First-principles data

Cu2CdSnSe2S2 [Fmm2] / HSE06 + SOC / conductivity-to-relaxation-time ratio (undoped, a direction, 600 K): 0.0012 ×10¹⁸ per Ω m s / conductivity-to-relaxation-time ratio (undoped, a direction, 900 K): 0.033 ×10¹⁸ per Ω m s / undoped conductivity σ along lattice vector b divided by scattering time τ at 600 K: 0.0013 ×10¹⁸ per Ω m s / undoped conductivity σ along lattice vector b divided by scattering time τ at 900 K: 0.036 ×10¹⁸ per Ω m s / c-axis electrical conductivity per relaxation time σ/τ of the undoped material at 600 K: 0.0014 ×10¹⁸ per Ω m s / c-axis electrical conductivity per relaxation time σ/τ of the undoped material at 900 K: 0.038 ×10¹⁸ per Ω m s
Ca4Pt2In5 [P2/m] / DFT (r2SCAN) / Pt-site Vzz: 26.3 ×10²¹ V/m² / EFG asymmetry (Pt): 0.51
Cu2AuAsSe4 [I-42m] / DFT (r2SCAN) / Au-site Vzz: 8.12 ×10²¹ V/m² / EFG asymmetry (Au): 0.00
Rb2PtI6 [Fm-3m] / HSE06 + SOC / number density of carriers of each sign without doping at 600 K: 1.5e+16 per cm³ / number density of carriers of each sign without doping at 900 K: 5.9e+17 per cm³